Simulation summary

zinc-blende Si0.5Ge0.5, defect pair of Si-site P and the H interstitial, an ordered alloy, charge +1, spin 1/2, about C3v symmetry, nucleus: P with 1 H at 1.50 Å and 3 Ge at 2.37 to 2.38 Å, part of the defect, 3.35 Å from the atom with the most spin | PBEsol on HSE06 geometries (remark: this charge is never the stable one; the isotropic part lacks core polarization; in a test radical the isotropic part was over 25% off the all-electron value) | isotropic ³¹P hyperfine coupling constant 342 MHz | ³¹P dipolar HFC A_dip (A∥ = A_iso + 2A_dip) 55.2 MHz
zinc-blende InP in F-43m, vacancy of P, charge +2, spin 1/2, about C3v symmetry, nucleus: P with 4 In at 2.55 to 2.56 Å, 6.27 Å from the atom with the most spin, mean of 6 alike | PBEsol on HSE06 geometries (remark: this charge is never the stable one; the isotropic part lacks core polarization; in a test radical the isotropic part was over 25% off the all-electron value) | isotropic ³¹P hyperfine coupling constant 13.5 MHz | ³¹P dipolar HFC A_dip (A∥ = A_iso + 2A_dip) 1.13 MHz
zinc-blende GaP in F-43m, interstitial H, charge 0, spin 1/2, about C3v symmetry, nucleus: P with 4 Ga at 2.36 to 2.37 Å, 2.37 Å from the atom with the most spin, mean of 3 alike | HSE06 (remark: this charge is never the stable one; the isotropic part lacks core polarization) | isotropic ³¹P hyperfine coupling constant 75.5 MHz | ³¹P dipolar HFC A_dip (A∥ = A_iso + 2A_dip) 11.4 MHz
β-trisilicon tetranitride in #176, N-site P, charge +1, spin 1/2, on the N site with 3 Si at a mean 1.73 Å, about C3h symmetry, nucleus: P with 3 Si at 2.12 to 2.13 Å, part of the defect and with the most spin | PBEsol on HSE06 geometries (remark: this charge is never the stable one; the isotropic part lacks core polarization; in a test radical the isotropic part was over 25% off the all-electron value) | isotropic ³¹P hyperfine coupling constant 200 MHz | ³¹P dipolar HFC A_dip (A∥ = A_iso + 2A_dip) 239 MHz
wurtzite GaN in P63mc, P on N's site next to a vacancy of N, charge 0, spin 1/2, about Cs symmetry, nucleus: P with 4 Ga at 2.21 to 2.26 Å, part of the defect, 3.57 Å from the atom with the most spin | DD-PBE0 on HSE06 geometries (remark: the isotropic part lacks core polarization) | isotropic ³¹P hyperfine coupling constant -18.9 MHz | ³¹P dipolar HFC A_dip (A∥ = A_iso + 2A_dip) -1.38 MHz
wurtzite aluminium nitride, Al-site P, charge -3, spin 1/2, about C1 symmetry, nucleus: P with 1 N at 1.81 Å and 3 Al at 2.43 to 2.55 Å, part of the defect and with the most spin | DD-PBE0 on HSE06 geometries (remark: this charge is never the stable one; the isotropic part lacks core polarization) | isotropic ³¹P hyperfine coupling constant 389 MHz | ³¹P dipolar HFC A_dip (A∥ = A_iso + 2A_dip) 216 MHz
α-quartz silicon(IV) oxide, defect pair of Si-site P and Si-site P, charge +1, spin 1/2, about C1 symmetry, nucleus: P with 4 O at 1.50 to 1.55 Å, part of the defect, 3.19 Å from the atom with the most spin | HSE06 (remark: this charge is never the stable one; the isotropic part lacks core polarization) | isotropic ³¹P hyperfine coupling constant 34.5 MHz | ³¹P dipolar HFC A_dip (A∥ = A_iso + 2A_dip) 7.80 MHz